First-principles data

With DFT (r2SCAN), we obtain for the (1 1 1) facet of Ta<sub>4</sub>Ni<sub>2</sub>C [#227] (remark: on the TaNi side of (111), with the saddle 0.77 eV below the gas) an activation barrier E<sub>a</sub> for dissociative adsorption of NH<sub>3</sub>(g) calculated with the r2SCAN functional of 0.00 eV.